Calculated properties

HgK2Cs2Sb2 (11-20) (space group R-3m), film 15.2 angstroms in thickness | HISS | ionization energy: 3.18 eV
Zn2PbCs2S4 (space group C2/m), chlorine on the sulfur site (Cl_{S}) (3-fold site), 1-in-12 replacement | r2SCAN | substitution energy: 0.73 eV
HfRuFeGa (space group F-43m) | PBEsol | elastic constant C12: 154.5 GPa | elastic constant C44: 96.54 GPa | largest spin moment on one atom: 0.805 μB | Poisson's ratio (Hill average): 0.315 | longitudinal speed of sound in a polycrystal: 5.152 km/s | transverse speed of sound in a polycrystal: 2.679 km/s
ordered InP0.5Sb0.5 (space group P1), germanium on the antimony site (Ge_{Sb}) (site 2 of 2), 1-in-9 replacement | r2SCAN (remark: doubtful) | substitution energy: 0.99 eV
MgH6Cu3O6Cl2 (space group P-3m1), F substituting for O, 1 in 18 | HSE06 | lattice constant a: 6.306 Å | lattice constant c: 5.826 Å | mean distance from the doped site to its nearest neighbour: 0.979 Å | change in volume per atom: 0.681 %
Al3IrLa (100) (space group I4mm), film 10.7 angstroms in thickness | PBEsol | calculated band gap: 0.00 eV
GaInMg2Ba (space group I4mm), neutral carbon interstitial (C_{i}), 25-atom supercell, elemental reference states | PBEsol | defect formation energy: 2.05 eV
AlGa5As4Sb2 (space group Pmm2), germanium on the gallium site (Ge_{Ga}) (site 2 of 5), 1-in-10 replacement | HSE06 | calculated widest gap near the Fermi level: 0.519 eV | calculated gap between filled and empty levels: 0.000 eV
ordered In0.875Al0.125P0.5As0.5 (space group Pm), neutral indium-site vacancy (V_{In}) (site 7 of 7), simulation box of 32 atoms | r2SCAN+D3(BJ)-ATM (remark: doubtful: the moment doesn't fit the electron count, so bands are partly filled on this k-mesh) | net spin moment of the cell: 1.556 μB | largest spin moment on one atom: 0.342 μB
InPdMg3 (110) (space group C2/m), film 8.3 angstroms in thickness | LDA (remark: doubtful: it includes the strain energy of another functional's geometry) | surface energy: 1.05 J/m2
CuH3NCl (space group I2_13) | HSE06 | calculated widest gap near the Fermi level: 3.664 eV | calculated gap between filled and empty levels: 3.664 eV
AlPdMg2 (0001) (space group P6_3/mmc), film 8.6 angstroms in thickness | vdW-DF-C09 | density of states within about 0.2 eV of the Fermi level: 0.299 states/eV per atom
CaSb2O4 (space group C2/m) | PBEsol | volume: 16.0 Å³/atom
PtSnVSe6 (space group Cm), 2D sheet, 2 layers thick | r2SCAN+D3(BJ) | net moment: 0.11 μB/atom
Sn7Ru3 (space group Im-3m), silver on the tin site (Ag_{Sn}) (7-fold site), 1-in-28 replacement | rev-vdW-DF2 (remark: doubtful: it includes the strain energy of another functional's geometry) | substitution energy: 1.76 eV
CuMgPI (space group Pmm2) | PBEsol | lattice constant a: 3.654 Å | lattice constant b: 4.281 Å | lattice constant c: 6.401 Å
MgSc4RuGa2 (space group R-3m), neutral Ga-on-Ru antisite, 32-atom cell, from the pure elements | AM05 (remark: doubtful: it includes the strain energy of another functional's geometry) | defect formation energy: -0.61 eV
Al3PtY3Ge2 (space group P-62m), neutral antisite germanium on the aluminum sublattice (Ge_{Al}), simulation box of 27 atoms | r2SCAN | mean outward shift of the defect site's first shell of neighbours: 0.132 Å | largest shift of a host atom: 0.221 Å
NbIr2Co (space group P4/mmm) | PBEsol | density of states within about 0.4 eV of the Fermi level: 0.620 states/eV per atom
SnHfS4 (space group P2_1/m), 2D sheet, 2 layers thick | HSE06+D3 | ionization energy: 7.20 eV
Hf3S5Te (space group P31m), neutral Hf vacancy, 54-atom cell, from the pure elements | rVV10 (remark: doubtful: the cell, or its vacuum, may be too small for this result) | defect formation energy: 6.22 eV
CaCu2Sb2O4Se2 (space group P-1), As substituting for Se, 1 in 8 | BEEF-vdW (remark: doubtful: it includes the strain energy of another functional's geometry) | substitution energy: 0.91 eV
CrNb4N5 (001) (space group I4/m), film 6.5 angstroms in thickness | r2SCAN | net moment: 0.35 μB/atom
TaS2 (space group R-3m), V substituting for Ta, 1 in 8 | r2SCAN-L | density of states within about 0.4 eV of the Fermi level: 0.466 states/eV per atom | spin polarisation near the Fermi level: 15.95 % | largest spin moment on one atom: 1.837 μB